1. 4H-SiC, scandium-hydrogen pair (Sc_Si–H_i), quasi-cubic (k) Si site, total magnetic moment 1 μB for q = -1 and 0 μB for q = -2, metastable configuration for q = -1: DD-r2SCAN (remark: one charge is never the lowest (negative U)) (-/2-) CTL above the VBM 1.45 eV, (-/2-) CTL below the CBM 2.06 eV